DFT results

La2ScRh4P3 (P-4m2) / r2SCAN / density of states within about 0.4 eV of the Fermi energy 0.545 states/eV per atom